Simulation summary

otherwise clean silicon (001) surface with (2×1) terraces separated by rebonded SB steps, reaction SiH2Cl* → SiH2* + Cl* (decomposition of an adsorbed fragment; the group's Cl moves to a surface Si atom that is three or more bonds from its site, and its Si atom bonds to a surface Si atom that is bonded to its site) at two neighbouring rebonded atoms at a step's foot (Si-SiH2Cl and Si-Cl), 4.73 nm² supercell
functional: transition-state theory on r2SCAN+rVV10
remark: this method missed its lab check on barriers; a bare dimer is flat rather than buckled in some state; its electronic state is in doubt; the steps were kept buckled, though a level form with spins is lower in some methods
base-10 logarithm of the barrier-crossing rate constant in s⁻¹ at 400 °C: 6.4
base-10 logarithm of the barrier-crossing rate constant in s⁻¹ at 600 °C: 7.9
base-10 logarithm of the barrier-crossing rate constant in s⁻¹ at 800 °C: 8.9
base-10 logarithm of the barrier-crossing rate constant in s⁻¹ at 1000 °C: 9.5

α-cristobalite SiO₂(101) with single silanols (one OH per surface Si) at 4.9 per nm², reaction O-H* + SiCl4 → O-SiCl3* + HCl (first ligand exchange), 1.63 nm² supercell
functional: transition-state theory on HSE06-D3(BJ)//r2SCAN+rVV10
remark: r2SCAN+rVV10 missed its lab check on barriers
log10[k(300 °C)/s⁻¹], starting from the adsorbed state: 3.9
log10[k(400 °C)/s⁻¹], starting from the adsorbed state: 5.0

otherwise clean pseudomorphic Si₀.₅Ge₀.₅(001)-2×1 on Si (−2.0% in-plane strain), reaction Cl* + H* → HCl(g) (recombinative desorption) at neighbouring atoms of two dimers in one row (Si-Cl and Ge-H), 2.36 nm² supercell
functional: transition-state theory on RPBE//r2SCAN+rVV10
remark: r2SCAN+rVV10 missed its lab check on barriers; one random arrangement of the alloy; the products lie above the transition state; the saddle may be that of another motion
base-10 logarithm of the barrier-crossing rate constant in s⁻¹ at 400 °C: 2.2
base-10 logarithm of the barrier-crossing rate constant in s⁻¹ at 600 °C: 4.8
base-10 logarithm of the barrier-crossing rate constant in s⁻¹ at 800 °C: 6.5
base-10 logarithm of the barrier-crossing rate constant in s⁻¹ at 1000 °C: 7.6